Formula, Case, Method, Remark, Average bond length for the stretching mode [angstrom]
amorphous InGaZnO4 surface with 6.9 OH groups per nm², "band of the O-H stretch of weakly hydrogen-bonded OH bonded to two Zn (the higher in wavenumber of 2 such; one mode per cell) at the reacting site before the step O-MoO2Cl* + H2O → O-MoO2(OH)* + HCl (earlier: MoO2Cl2 binds at O-H and loses Cl as HCl), simulation cell of 1.2 nm²", rev-vdW-DF2, "one small patch, and a learned potential made the glass", 0.976
α-cristobalite SiO2(101) surface with 4.9 single silanol groups per nm², "band of the Si-O stretch of O bonded to Hf and Si (mixed with the bend of OH bonded to Hf and Si; one mode per cell) at the reacting site after the step O-HfCl2(OH)* + H2O → O-HfCl(OH)2* + HCl (earlier: HfCl4 binds at O-H and loses Cl as HCl, then H2O replaces the grafted group's Cl with OH, releasing HCl), simulation cell of 1.6 nm²", rev-vdW-DF2, the product may have lower forms, 1.628
β-Si3N4(0001) with 6.0 NH2/nm² and 6.0 NH/nm², "band of the symmetric C-H stretch of CH3 bonded to N (mixed with the C-H stretch of CH3 bonded to N; 2 modes per cell) at the reacting site after the step N-H* + Mo(NtBu)2(NMe2)2 → N-Mo(NtBu)2(NMe2)* + HNMe2, simulation cell of 1.5 nm²", rev-vdW-DF2, the product may have lower forms, 1.111
H-terminated Si(110) (apart from the reaction site), "band of the Si-H stretch of SiH bonded to three Si (one mode per cell) beside the reacting site before the step SbH3(g) → SbH2* + H* (at two bonded surface atoms (bare Si and bare Si)), simulation cell of 1.3 nm²", rev-vdW-DF2, -, 1.506